AuBa2Bi5 in I4mm by r2SCAN+rVV10 → reflectivity at 450 nm 54 %, reflectivity at 550 nm 58 %, reflectivity at 633 nm 63 %, reflectivity at 650 nm 64 %
CuIn2Rh3 in P4/mmm by r²SCAN → interband ε2 at 3 eV 11, interband ε2 at 5 eV 6.0
B3Na3O9Yb2 in Amm2 by r²SCAN → modulus of the Yb atomic spin moment with SO coupling 0.85 μ_B
C8H4N8Tl2 in C2/c by HSE → computed band gap Eg 3.8 eV
Ag3Sn4Sr2Zn in P-4m2 by r²SCAN → volume 25 Å^3/atom
As3La8SbTe4 in R-3m by r2SCAN+rVV10 → second-order elastic constant C11 109 GPa, second-order elastic constant C12 32.9 GPa, second-order elastic constant C13 49.4 GPa, second-order elastic constant C33 90.7 GPa, second-order elastic constant C44 52.6 GPa, second-order elastic constant C14 -22.6 GPa
Ba2O8Te3 in C2/c by r2SCAN+rVV10 shifted to the HSE06 gap → direct absorption onset at α = 1 μm⁻¹ 4.97 eV, computed offset of the absorption onset above the band gap 0.03 eV, direct absorption onset at α = 10 μm⁻¹ 5.33 eV, direct-transition absorption coefficient α(589 nm) 0.00 per μm, ideal solar conversion efficiency of a 0.5 micron thick PV cell without phonon-assisted absorption 0.0 %
Ge3Hf5N in P63/mcm by r²SCAN → Hf 5d contribution to N(EF) in states per eV per Hf atom 0.49, Ge 4s contribution to N(EF) in states per eV per Ge atom 0.004, Ge 4p contribution to N(EF) in states per eV per Ge atom 0.079, N 2p contribution to N(EF) in states per eV per N atom 0.057
AgF6Sb in R-3 by r²SCAN → electron band mass 0.64 m_0
Cu2GaZn in Pmmn by r²SCAN → 4p-projected electron count per Ga site in the occupied bands 3.2, gallium 4p band centre (filled states only, Fermi level at zero) -4.01 eV
B2CaPt7Sr2 in R-3m by r²SCAN → average QTAIM charge of Sr 1.37 e, average QTAIM charge of Ca 1.45 e, average QTAIM charge of Pt -0.70 e, average QTAIM charge of B 0.36 e
RbSrInTe3 in Cmcm by r2SCAN+rVV10 → absolute value of the nuclear quadrupole coupling constant of strontium 21.2 MHz, max. NQR freq. (Sr) 3.50 MHz, Vzz(In) -11.6 ×10²¹ V/m², EFG asymmetry (In) 0.46, absolute value of the nuclear quadrupole coupling constant of indium 216 MHz, max. NQR freq. (In) 35.4 MHz